DFT results

With r²SCAN+rVV10, we obtain for WMo3P6As2 (Cm, monoclinic) a calculated Eg of 0.00 eV.

Calculations on the (0001) face of Ir3Al4 (R-3m, rhombohedral) (6.7 Å slab) with mBEEF yield a calculated Eg of 0.00 eV.

With HISS, we obtain for the (11-20) face of La2CoAlO6 (R-3, rhombohedral) (10.7 Å slab) a calculated Eg of 4.11 eV.

With evGW0@PBEsol, we obtain for TaNb2Se6H3 (Cm, monoclinic) a calculated Eg of 2.23 eV.

With optB88-vdW, we obtain for IrPt2Al4 (C2/m, monoclinic) a calculated Eg of 0.00 eV.

Calculations on the (100) face of HfPtNiZn (I-4m2, tetragonal) (9.9 Å slab) with HSE yield a calculated Eg of 0.00 eV.

Calculations on the (10-11) face of La2CuAl6Si4 (R-3m, rhombohedral) (7.2 Å slab) with HSE yield a calculated Eg of 0.00 eV.

Calculations on the (11-20) face of Rb2NaMnH6 (P-3m1, trigonal) (11.9 Å slab) with TASK yield a calculated Eg of 0.00 eV.